crystal, space group, measured, functional, remark, ΔHf [eV/atom]
HfTa2VC3, R3m, -, BEEF-vdW, -, -0.60
niobium oxide Nb2O5, No. 12, Nb2O5 (phase not stated): formation enthalpy -1901 kJ/mol (298 K), MACE-MPA-0 (machine-learned potential), doubtful: it relaxed to a cell whose proportions differ from the given one's by over 8%, -2.64